First-principles data

| Formula | Case | Theory | Remark | Adsorption free energy in the harmonic approximation at 200 °C and 10 Pa [eV] | Adsorption free energy in the harmonic approximation at 300 °C and 10 Pa [eV] | Adsorption free energy in the harmonic approximation at 400 °C and 10 Pa [eV] |
|---|---|---|---|---|---|---|
| adsorbed Al(C₂H₅)₂(acac) on NiAl(100) with Al termination | acac: acetylacetonate | r²SCAN+rVV10//rev-vdW-DF2 | the same calculation in rev-vdW-DF2 missed its lab check on binding energies | -1.98 | -1.65 | -1.32 |